Calculations on Ta3NbO10 in Cm with GGA-PBEsol yield a shortest distance from Nb to its first shell of neighbours of 1.875 Å and a longest distance from Nb to its first shell of neighbours of 2.247 Å. Calculations on TaNbSb2O10 in Pm with GGA-PBEsol yield a shortest distance from Nb to its first shell of neighbours of 1.851 Å and a longest distance from Nb to its first shell of neighbours of 2.236 Å. Calculations on Nb3W3C5 in Cm with r²SCAN yield a shortest distance from Nb to its first shell of neighbours of 2.089 Å and a longest distance from Nb to its first shell of neighbours of 2.277 Å. With GGA-PBEsol, we obtain for HfNb$_{3}$O$_{8}$ in Cmmm (under uniaxial strain of +0.8% in the [100] direction) (remark: doubtful: the cell may not be fully relaxed) a shortest distance from Nb to its first shell of neighbours of 2.024 Å. Calculations on NbPtS$_{4}$ in P2/m with PBE+D3(BJ) yield a shortest distance from Nb to its first shell of neighbours of 2.441 Å and a longest distance from Nb to its first shell of neighbours of 2.486 Å. With GGA-PBE, we obtain for TaNbCN in Cm a shortest distance from Nb to its first shell of neighbours of 2.234 Å and a longest distance from Nb to its first shell of neighbours of 2.271 Å.